First-principles data

trigonal CoAl<sub>2</sub> [P-3m1] | PET-OMat-S (machine-learned potential) | modulus of rigidity (Hill average) 51.42 GPa | aggregate Young's modulus Y (VRH) 134.4 GPa | elastic stiffness constant C<sub>11</sub> 180.1 GPa | elastic stiffness constant C<sub>12</sub> 102.7 GPa | elastic stiffness constant C<sub>13</sub> 52.00 GPa | elastic stiffness constant C<sub>33</sub> 272.5 GPa
trigonal ZnSiSb<sub>2</sub> [P3m1] | PBE | average DOS within approximately ±0.2 eV of the Fermi level 0.308 states/eV per atom
Hf2TiC3 [Immm] | PBEsol | E<sub>form</sub> -0.94 eV per atom
trigonal CoNiCu [P3m1] | MACE-MPA-0 (machine-learned potential) | atomic volume 11.3 A^3/atom
orthorhombic WRuO<sub>4</sub> (100) [Cmmm], 6.8 Å film | PBEsol | E<sub>vac</sub> − E<sub>F</sub> 5.71 eV
B2NP [P3m1] | HSE06@PBE | calculated electronic band gap 1.25 eV
orthorhombic HfWO<sub>4</sub> [Cmmm] | PET-OMAD-S (machine-learned potential) | atomic volume 11.8 A^3/atom
L21 Ni<sub>2</sub>ZnGe, neutral V<sub>Ge</sub> defect, 32-atom cell | WC | average DOS within approximately ±0.4 eV of the Fermi level 0.553 states/eV per atom
tetragonal Zr<sub>2</sub>Ni (101) [I4/mcm], 4.0 Å film | PBE | average DOS within approximately ±0.2 eV of the Fermi level 1.158 states/eV per atom
trigonal Mn<sub>2</sub>VSbTe<sub>5</sub> [P3m1], freestanding sheet, 1 layer | PET-OMat-S (machine-learned potential) (remark: doubtful: it includes the strain energy of another functional's geometry) | E<sub>form</sub> -0.10 eV per atom
monoclinic Pt<sub>6</sub>CoPdSi<sub>8</sub> [Pm] | SevenNet-0 (machine-learned potential) | bulk modulus K 161 GPa
Ba2AgAuBi2 [P-6m2], (11-20) surface, 7.5 Å film | PBE | specific surface energy 0.56 J/m²
hexagonal WMo<sub>3</sub>Se<sub>8</sub> [P-6m2], neutral V<sub>Se</sub> defect (site 1 of 4), 36-atom cell | HSE06@PBE | calculated widest DOS gap near the Fermi level E<sub>F</sub> 1.198 eV | calculated electronic gap between occupied and empty levels 1.198 eV
B1 BaO (001), 8.2 Å film | r2SCAN | conduction band minimum below the vacuum level 0.78 eV [experiment: BaO (Fm-3m): electron affinity = 0.57 eV]
monoclinic YNbO<sub>4</sub> (001) [P2/c], 10.6 Å film | r2SCAN | ionization potential 7.50 eV
Y2Sc2InN5 [R-3m] | BLYP | calculated widest DOS gap near the Fermi level E<sub>F</sub> 0.650 eV | calculated electronic gap between occupied and empty levels 0.650 eV